* Na3Tl3Pb2F10 in C2/m: r2SCAN net magnetic moment 0.00 μB per atom
* Ni3Cu2O5 in R-3m, #166: r2SCAN net magnetic moment 0.00 μB per atom
* vanadium(II) sulfide in Cmcm, #63: r²SCAN+rVV10 net magnetic moment 0.00 μB per atom
* Co15Mg2Lu2 in P-3m1, #164: r2SCAN net magnetic moment 1.28 μB per atom
* Cd3PI3 in Pm, #6: r²SCAN+rVV10 net magnetic moment 0.00 μB per atom
* trimanganese tetroxide in R-3m, #166: r²SCAN+U net magnetic moment 0.00 μB per atom [observed: Mn3O4 (body-centred tetragonal, I41/amd): saturation moment per atom = 0.264 μB]
* RhCuSe2 in P3m1, #156: r2SCAN net magnetic moment 0.00 μB per atom
* ZrICl2 in Amm2, #38: r²SCAN+rVV10 net magnetic moment 0.00 μB per atom
* LuLiH3 in P63/mmc, #194: r2SCAN net magnetic moment 0.00 μB per atom
* U3Pt3Sn4 in I-43d: PBE net magnetic moment 0.19 μB per atom
* Cu4BaS3 in Cmcm, #63: r2SCAN net magnetic moment 0.00 μB per atom
* SrPbHf2O6 in R3: r²SCAN+rVV10 net magnetic moment 0.00 μB per atom
* Sr2La2Cr3MoO12 in C2/m: r2SCAN net magnetic moment 0.10 μB per atom
* BiZrMg in P4/nmm, #129: PBE net magnetic moment 0.00 μB per atom
* scandium(III) hydride in Fm-3m, #225: PBE net magnetic moment 0.00 μB per atom
* MnAgLiTe2 in P-42m, #111: r2SCAN net magnetic moment 0.00 μB per atom
* CuAcO3 in Pm-3m, #221: r2SCAN net magnetic moment 0.00 μB per atom
* Na2TiTeO6 in R3: r2SCAN net magnetic moment 0.00 μB per atom
* V2Cr3O10 in P21, #4: r²SCAN+U net magnetic moment 0.53 μB per atom
* La2TiVO6 in R-3: r2SCAN net magnetic moment 0.00 μB per atom
* HgC2N2 in I-42d, #122: r²SCAN+rVV10 net magnetic moment 0.00 μB per atom
* SnVF8 in Imm2: r²SCAN+rVV10 net magnetic moment 0.00 μB per atom
* VTiGe in P4/nmm, #129: r2SCAN net magnetic moment 0.00 μB per atom
* MgSiPoTe4 in I-4, #82: r²SCAN+rVV10 net magnetic moment 0.00 μB per atom
* AuAgSe2 in C2/m, #12: r²SCAN+rVV10 net magnetic moment 0.00 μB per atom
* OsMoB in Pnma, #62: r2SCAN net magnetic moment 0.00 μB per atom
* PdK2RbF5 in P4/mbm, #127: r2SCAN net magnetic moment 0.00 μB per atom
* Mn2VO4 in C2/m: r2SCAN net magnetic moment 0.43 μB per atom
* praseodymium mononitride in P63/mmc, #194: PBE (remark: 4f moments left out) net magnetic moment 0.00 μB per atom
* Ti2VMnOs4 in P4/mmm: r2SCAN net magnetic moment 0.49 μB per atom
* Na2PoI6 in P-31m: r²SCAN+rVV10 net magnetic moment 0.00 μB per atom
* Ni11P2 in C2/m, #12: PBE net magnetic moment 0.05 μB per atom